Calculated properties

With RPBE//rev-vdW-DF2, we obtain for Al(C$_{2}$H$_{5}$)I adspecies on the Al termination of Al$_{3}$Ti(110) (remark: the same calculation in rev-vdW-DF2 missed its lab check) a formation energy (against Al(s), CH4(g), HI(g) and H2(g)) of -0.13 eV. Calculations on a complex of a carbon atom occupying a silicon lattice site and the oxygen self-interstitial in alpha-quartz SiO$_{2}$ [P3$_{2}$21, #154] (charge +1, spin 1/2, about C1 symmetry, nucleus: C with 3 O at 1.27 to 1.28 Å, part of the defect, 3.01 Å from the atom with the most spin) with DD-PBE0 on HSE06 geometries yield an isotropic ¹³C hyperfine coupling a of 0.02 MHz, an axial ¹³C hyperfine coupling b (A∥ = a + 2b) of 0.68 MHz and a net spin on the atom (in its Voronoi cell) of -0.001 electrons.